Compound, Space group, Case, Theory, Remark, Energy of substitution [eV]
ZnMoO4, #13, "antimony-for-molybdenum substitution, 1-in-4 replacement", rVV10, doubtful: it includes the strain energy of another functional's geometry, 4.59
Ir3RhAl4, #139, "zinc-for-aluminum substitution, 1-in-16 replacement", SG4, doubtful: it includes the strain energy of another functional's geometry, 0.91
NaCdSb, P4/nmm, "Al substituting for Cd, 1 in 8", PET-MAD-S 1.6 (machine-learned potential), -, 0.30
SiO2, #182, "bromine-for-oxygen substitution (site 1 of 2), 1-in-24 replacement", DFT (r2SCAN), -, 5.75